Computed values

When the etch step (*Si)2(*SiF)SiF + F2(g) → (*Si)(*SiF)SiF2 + *SiF (F2 breaking the Si-Si back bond; doped with As; As in place of a subsurface Si, two bonds from the site) on fluorine-passivated Si(100)-2×1 surface with one fluorine atom on each dimer atom (simulation cell of 1.18 nm²) is calculated with r²SCAN+rVV10 (remark: a state is metallic, and so sensitive to the k-mesh; for very heavy doping, and the dopant's effect is uncertain by about 0.1 eV; its k-points omit Γ, so the gap may be too wide), the calculated gap of the thin slab with its surface states (after the step, with any gaseous product gone) is 0.03 eV.
We ran r²SCAN+rVV10 on the reaction O-AlEt2* + H → O-AlEt(CH2CH2)* + H2 (hydrogen abstraction by a radical; following O-H* + AlEt3 → O-AlEt2* + C2H6; the grafted Al is bonded to one O and one OH of the surface) on (101)-oriented alpha-cristobalite SiO2 with a silanol number of 4.9 OH/nm2 (all single silanols) (in-plane supercell area of 1.63 nm²) and found that its calculated gap of the thin slab with its surface states (after the step, with any gaseous product gone) is 2.45 eV.